DFT results

Crystal  System  Functional  Remark  Absolute height of the 1st of 2 peaks in the oxygen K-edge absorption spectrum [Mb]  Peak absorption cross section at the oxygen K edge (2nd peak out of 2) [Mb]
a-InGaZnO4  O atom (neighbours Ga at 1.83 Å (which has 4 O), Zn at 1.89 Å (4 O), Zn at 2.05 Å (5 O)), defect-free, quenched sample 6, 1 eV broadening, energy scale calibrated to ZnO's measured peak  LAK with a full core hole on r2SCAN geometries  not checked against measurements; a learned potential made the glass  0.92  0.84